{"compound": "Ca4Ni5N5", "space_group": "P4/m", "method": "r2SCAN+rVV10", "calculated E_gap [eV]": 0.00}